Computed values

[PBE] orthorhombic YSc4N5 in Immm, (010) face, 9.2 Å thin film: electron affinity = 3.27 eV
[LDA] hexagonal MoSeTe in P63mc, freestanding sheet, N = 2 layers (remark: doubtful): electron affinity = 4.91 eV
[HSE06@PBE] Ba2HfO4 in I4/mmm, (001) surface, 20.4 Å film: electron affinity = 0.82 eV
[HSE06@PBE] β-GaS, freestanding sheet, N = 2 layers: electron affinity = 3.64 eV
[PBE] tetragonal SiO2 in I-4, (110) face, 18.8 Å thin film: electron affinity = 4.26 eV [experiment: SiO2 (amorphous): electron affinity = 0.9 eV (298 K)]
[HSEsol] orthorhombic AlB2N3 in Imm2, (100) face, 5.5 Å thin film: electron affinity = 2.77 eV
[MS2] zinc-blende GaAs in F-43m, (110) face, 22.4 Å thin film: electron affinity = 4.21 eV [experiment: electron affinity = 4.07 eV (single crystal, (110) face, photoelectric threshold minus gap)]
[PBE+D3(BJ)] Sb2Te3 in Pnma, sheet, 1 layer: electron affinity = 4.01 eV